Ag3TaTe4 (P-43m), temperature: 900, bands: hse06, carriers: electrons, doping: 19 | derived from AMSET without the carriers' screening of phonons (r²SCAN's bands fitted to HSE06's, with spin-orbit coupling), and from the phonons' Boltzmann equation (r²SCAN+rVV10) | ZT_max (n-type, T = 900 K, κ_ph scaled from 300 K): 1.50
Sr2Nb5O9 (P4/mmm) | r2SCAN | shear modulus G: 109 GPa | Young modulus: 277 GPa
ZnB4N4 (P-3m1) | r²SCAN+rVV10 | bulk elastic modulus: 124 GPa
Li5Al10Nb3V2N20 (P2_1) | HSE06 | calculated smallest valence-to-conduction band separation at the same k-point: 3.19 eV
Nb3B2 (P4/mbm) | r2SCAN | shear modulus G: 178 GPa | Young modulus: 429 GPa
(C2H6)(CH4)(HCl)2(PCl2F) (P1), (1-10) facet | r²SCAN+rVV10 | surface formation energy: 0.08 J/m²
CuAu-ordered GaAs0.5P0.5 | AMSET without the carriers' screening of phonons (r²SCAN's bands fitted to HSE06's, with spin-orbit coupling) | Seebeck coefficient calculated with AMSET at 600 K and an electron concentration of 10¹⁹ cm⁻³: -347 μV/K | electron POP scattering rate at 600 K (undoped crystal): 26.5 per ps | ratio of POP to total scattering rate for electrons in the pristine crystal at T = 600 K: 85 % | electrical conductivity at an electron concentration of 10¹⁹ cm⁻³ and 600 K (AMSET): 175 S/cm
NiGeTe (Pca2_1) | r2SCAN | volume per atom: 18.6 Å3/atom
CaBi2O6 (P-31m), (0001) facet | r2SCAN (remark: perhaps lowered by a distortion) | surface formation energy: 1.41 J/m²
CuBe2CoO4 (R3m) | r²SCAN+U | bulk elastic modulus: 211 GPa
NiBe2 (R3m) | r2SCAN | shear modulus G: 93.1 GPa | Young modulus: 235 GPa
HgGa2SiAs4 (I-42m), temperature: 300, grain: 50 | Boltzmann equation in the hybrid HSE06 | average κ_L at 300 K (HSE06, BTE): 8.34 W/(m K) | lowest principal lattice thermal conductivity (LTC) at 300 K from an HSE06 phonon BTE calculation: 7.50 W/(m K) | lattice thermal conductivity anisotropy ratio κ_max/κ_min at 300 K (BTE, HSE06): 1.17 | phonon ⟨Γ/ω⟩ at 300 K (HSE06, BTE): 0.84 % | coherence (tunnelling) conductivity normalised to total κ_L at 300 K (HSE06 + BTE): 0.88 % | isotropically averaged κ_ph for 50 nm grains at 300 K at the HSE06 level: 3.1 W/(m K)